DFT results

According to LAK, a 2D sheet of ZrV2O6H2 (space group No. 164) (2 layers thick) has a computed smallest direct gap of 3.325 eV.
At the PBE+D3(BJ) level, ZnGeBr6 (space group R3) (remark: doubtful) shows a hole conductivity effective mass (directional harmonic mean) of 1.152 m_e.
At the DFT (r2SCAN) level, Bi4Se3SI4 (space group No. 6) shows a volume per atom of 35 Å³ per atom.
According to DFT (PBEsol), PdPt3Se4S4 (space group P-1) has an E_form of -0.3 eV per atom.
At the hybrid DFT (HSE06) level, the (11-20) Al2PAs surface (space group No. 156) (slab thickness = 9.8 Å) shows a VBM depth below vacuum of 6.0 eV.
According to LAK, Bi3SbSn4O14 (space group R-3m) has a hole conductivity effective mass (directional harmonic mean) of 3.903 m_e.
At the PBE0 level, the (11-20) Cd2Zn2SeTe3 surface (space group No. 160) (slab thickness = 11.1 Å) shows a computed smallest direct gap of 2.721 eV.
At the DFT (PBE) level, Cd2STe (space group No. 156) (remark: doubtful) shows a G_H of 13.46 GPa, an E_VRH of 36.52 GPa, a C11 of 60.36 GPa, a C12 of 35.59 GPa, a C13 of 29.11 GPa and a C33 of 73.05 GPa.
At the PET-OMat-S (machine-learned potential) level, neutral V(Al) in InGa2AlO6 (space group No. 146) (40-site supercell, all Δμ = 0 relative to the elemental phases) shows a ΔE_f of 12.1 eV.
At the HSEsol level, As substituting for C (site 3 of 10) in TiSiC2 (space group Cm) (1 in 20) shows a computed occupied-unoccupied gap of 0.628 eV, a total spin moment per cell of 1 μB and a largest single-site spin moment (m_max) of 0.112 μB.
According to WC, neutral V(Co) in CoAl3 (space group No. 123) (32-atom cell, Co-rich growth conditions) (remark: doubtful: it includes the strain energy of another functional's geometry) has a ΔE_f of 1.4 eV.
At the DFT-LDA level, GaB2N2As (space group Cm) shows a shortest interatomic distance of 1.553 Å.